{"compound": "gas-phase reaction Co(CO)(NO)(C5H5N) → Co(CO)(NO) + C5H5N", "system": "py: pyridine", "method": "r2SCAN-D4//ωB97X-D3(BJ)", "remark": "not checked against measurements", "bond dissociation energy at 0 K [eV]": 1.52}
{"compound": "monoclinic (P21/c) Hf0.5Zr0.5O2 with La on 6.25% of the cation sites and W on 3.12% of the cation sites", "system": "stress-free, one quasi-random Zr15Hf14La2WO64 cell", "method": "DFT-LDA", "remark": "not checked against measurements", "energy relative to the polar orthorhombic Pca2_1 phase [meV per formula unit]": -22.2}
{"compound": "gallium zinc oxide (amorphous, 1 Ga per 5 Zn)", "system": "Zn atom (with a share of the trapped electrons; neighbours O at 1.87 Å; nearest metal Zn at 2.45 Å; 3.75 Å from the defect) at an O vacancy holding one H (charge -1; as H on metal; the missing O was bonded to 2 Ga and 1 Zn; nearest metals Ga at 1.6 Å, Zn at 2.0 Å, Ga at 2.9 Å, Zn at 3.0 Å and Zn at 3.3 Å)", "method": "HSE06 ΔSCF on r2SCAN geometries", "remark": "not checked against measurements; a learned potential made the glass; metals trap two of the electrons, and in HSE06 such forms are almost never as stable as charge +1; without the cell's charged background, about 0.2 eV higher per unit of positive charge", "zinc 2p core-level binding energy minus its mean value in the film without defects [eV]": 0.23}
{"compound": "amorphous TiO2", "system": "reaction Ti-O + HBr → Ti-Br + H-O of one molecule with one Ti-O bond, at one 1.77 Å bond picked as typical, with the attacked Ti bonded to 6 O, and the leaving O to 2 Ti at an angle of 155° to the bond", "method": "PBE0-D3(BJ) on r2SCAN+rVV10 geometries", "remark": "a learned potential made the glass; the molecule splits at another bond first; the attacked bond doesn't fully break", "theoretical HOMO–LUMO gap of the product cell at Γ [eV]": 3.89}
{"compound": "gallium zinc oxide (amorphous, 1 Ga per 1 Zn)", "system": "Ga atom (bonded to 4 O; 2.29 Å from the defect) at interstitial H (charge -1; as a hydroxyl; nearest metals Ga at 2.3 Å, Zn at 2.4 Å, Zn at 2.6 Å, Zn at 2.7 Å and Zn at 2.9 Å)", "method": "r2SCAN meta-GGA", "remark": "such values missed their lab check; a learned potential made the glass; metals trap two of the electrons", "C_Q(⁷¹Ga) [MHz]": -18.5, "asymmetry η_Q of the quadrupole coupling tensor": 0.64}
{"compound": "reaction AlH3(N(CH3)3)* → AlH3* + N(CH3)3* on Al/Ni-terminated NiAl(110) precovered with 3.2 PF3 per nm²", "system": "supercell area of 0.94 nm²", "method": "optB88-vdW//rev-vdW-DF2", "remark": "the same calculation in rev-vdW-DF2 missed its lab check on clean surfaces' barriers; no saddle was found on the path", "forward barrier on the proposed reaction coordinate, measured from the adsorbed reactant [eV]": 1.03, "apparent activation energy along the proposed path, relative to the reactant in the gas phase [eV]": -1.02}
{"compound": "gaseous BMe(OH)", "system": "name: hydroxo(methyl)boron", "method": "binary-encounter-Bethe (BEB) theory on G0W0 levels//ωB97X-D3(BJ)", "remark": "not checked against measurements", "Maxwellian electron-impact ionization rate coefficient at T_e = 2 eV [m³/s]": 2.9e-16, "Maxwellian electron-impact ionization rate coefficient at T_e = 3 eV [m³/s]": 1.7e-15, "Maxwellian electron-impact ionization rate coefficient at T_e = 5 eV [m³/s]": 9.8e-15, "Maxwellian electron-impact ionization rate coefficient at T_e = 10 eV [m³/s]": 4.9e-14}
{"compound": "Si3N4 on polar Al0.25Ga0.75N surfaces", "system": "N atom (bonded to 4 Si at 1.78 to 1.96 Å; 2.1 Å from the defect's centre; 4.1 Å into the amorphous Si3N4 from the interface at the N face (000-1) of Al0.25Ga0.75N) at an N vacancy (charge +3; 4.0 Å into the amorphous Si3N4 from the interface at the N face (000-1) of Al0.25Ga0.75N) in a stack", "method": "HSE06 ΔSCF", "remark": "atoms' shifts narrowly missed their lab check; one small model of the interface", "E_B(N 1s, with defect) − E_B(N 1s, same atom without defect) [eV]": 2.80}